Calculated properties

Compound  Functional  Remark  Energy of a form that breaks surface bonds, relative to the lowest intact form [eV]
W_6/NH-TiN(111) (full NH layer on the next N sites)  r²SCAN+rVV10  an idealized termination; this method missed its lab check; reactions weren't searched for, so a lower one may exist  -7.10
4-atom Mo nanocluster on β-Si3N4(10-10) whose surface holds 4.5 NH2 and 4.5 NH per nm²  r²SCAN+rVV10  this method missed its lab check; reactions weren't searched for, so a lower one may exist  -0.78